Simulation summary

formula & case & functional & remark & result \\
\hline
stepped silicon (001)-(2×1) surface, rebonded SB edge structure, all other surface sites capped by H & reaction GeH3SiH3(g) → GeH3* + SiH3* (dissociative adsorption) at two neighbouring rebonded atoms at a step's foot (bare Si and bare Si), 4.73 nm² cell & rev-vdW-DF2//r2SCAN+rVV10 & r2SCAN+rVV10 missed its lab check on barriers & activation barrier (from the adsorbed state) 0.23 eV; transition-state energy (relative to the separated reactants) -0.44 eV; overall barrier (largest rise from any state to a later one) 0.23 eV \\
otherwise H-covered Si(001)-2×1, with its top two layers of Ge & reaction Cl* + H* → HCl(g) (recombinative desorption; both atoms leave one Ge atom) with both atoms from the first of two neighbouring top atoms that aren't dimerised (GeH-Cl and GeH-H), 2.36 nm² cell & RPBE//r2SCAN+rVV10 & r2SCAN+rVV10 missed its lab check on barriers & activation barrier 1.54 eV; reverse barrier (from the adsorbed products) 0.84 eV \\
amorphous SiO2 with a surface OH density of 4.1 nm⁻² & etch step (*O)SiF3 + H2O(g) + H2O(g) → *OH + H2O(g) + SiF3(OH)(g) (H2O breaking the last Si-O back bond, with a second H2O as the proton's relay; once the site has reacted with 2 HF), at the Si that starts bonded to F at 1.56, F at 1.57, F at 1.57 and O at 1.60 Å, whose 1.60 Å bond breaks, 1.45 nm² cell & rev-vdW-DF2//r2SCAN+rVV10 & r2SCAN+rVV10 missed its lab check on barriers; one patch of a glass that a learned potential made; one site of one small amorphous model; the surface is metastable, as it has a lower form & activation barrier (from the adsorbed state) 0.68 eV; transition-state energy (relative to the separated reactants) -0.48 eV; reverse barrier (from the adsorbed products) 0.30 eV; overall barrier (largest rise from any state to a later one, desorption included) 1.25 eV \\
amorphous Al2O3 with 7.2 OH/nm² & reaction InMe3 → InC2H6* + CH3* (InMe3 = trimethylindium), 1.11 nm² cell & optB88-vdW//r2SCAN+rVV10 & r2SCAN+rVV10 missed its lab check on barriers; includes a surface proton's move; one patch of a glass that a learned potential made; the slab has a lower form & activation barrier (from the adsorbed state) 0.36 eV \\
amorphous Si3N4 with surface densities of 4.3 NH2 and 4.3 NH per nm² & reaction N-H* + CoCp(CO)2 → N-Co(CO)2* + CpH (CoCp(CO)2 = dicarbonyl(cyclopentadienyl)cobalt), 1.16 nm² cell & rev-vdW-DF2//r2SCAN+rVV10 & r2SCAN+rVV10 missed its lab check on barriers; its edge-sharing tetrahedra may be unusually reactive; one patch of a glass that a learned potential made; the slab has a lower form & activation barrier (from the adsorbed state) 1.70 eV; transition-state energy (relative to the separated reactants) 1.05 eV \\